Crystal & Space group & Theory & Result \\
\hline
CaPtIn & Pnma & DFT (r2SCAN) & Fermi-level DOS projected onto Ca 3d orbitals (per eV per Ca atom) 0.26; Fermi-level DOS projected onto Pt 5d orbitals (per eV per Pt atom) 0.21; Fermi-level DOS projected onto In 5s orbitals (per eV per In atom) 0.063; Fermi-level DOS projected onto In 5p orbitals (per eV per In atom) 0.55 \\
La2AgTe4 & P21/m & r2SCAN+rVV10 & Fermi-level DOS projected onto Ag 4d orbitals (per eV per Ag atom) 0.017; Fermi-level DOS projected onto La 5d orbitals (per eV per La atom) 0.11; Fermi-level DOS projected onto La 4f orbitals (per eV per La atom) 0.039; Fermi-level DOS projected onto Te 5s orbitals (per eV per Te atom) 0.005; Fermi-level DOS projected onto Te 5p orbitals (per eV per Te atom) 0.088 \\
RuCu$_3$Zn$_4$ & P4/mmm & DFT (r2SCAN) & Fermi-level DOS projected onto Ru 4d orbitals (per eV per Ru atom) 1.11; Fermi-level DOS projected onto Cu 3d orbitals (per eV per Cu atom) 0.080; Fermi-level DOS projected onto Zn 3d orbitals (per eV per Zn atom) 0.014 \\
LaIn$_2$SnTe$_4$ & P2/m & r2SCAN+rVV10 & Fermi-level DOS projected onto Te 5s orbitals (per eV per Te atom) 0.025; Fermi-level DOS projected onto Te 5p orbitals (per eV per Te atom) 0.39 \\
LaCoRhGe2 & I-4m2 & DFT (r2SCAN) & Fermi-level DOS projected onto La 5d orbitals (per eV per La atom) 0.74; Fermi-level DOS projected onto La 4f orbitals (per eV per La atom) 0.074; Fermi-level DOS projected onto Co 3d orbitals (per eV per Co atom) 0.67; Fermi-level DOS projected onto Rh 4d orbitals (per eV per Rh atom) 0.50; Fermi-level DOS projected onto Ge 4s orbitals (per eV per Ge atom) 0.030; Fermi-level DOS projected onto Ge 4p orbitals (per eV per Ge atom) 0.31 \\
Ti$_3$S & P4$_2$/n & DFT (r2SCAN) & Fermi-level DOS projected onto Ti 3d orbitals (per eV per Ti atom) 0.84; Fermi-level DOS projected onto S 3p orbitals (per eV per S atom) 0.039 \\
Ag3ZrBr2Cl6 & C2/m & r2SCAN+rVV10 & Fermi-level DOS projected onto Ag 4d orbitals (per eV per Ag atom) 0.83; Fermi-level DOS projected onto Zr 4d orbitals (per eV per Zr atom) 0.14; Fermi-level DOS projected onto Br 4p orbitals (per eV per Br atom) 1.22; Fermi-level DOS projected onto Cl 3p orbitals (per eV per Cl atom) 0.23 \\
Ti$_8$Si & I4/mmm & DFT (r2SCAN) & Fermi-level DOS projected onto Ti 3d orbitals (per eV per Ti atom) 1.25; Fermi-level DOS projected onto Si 3p orbitals (per eV per Si atom) 0.15 \\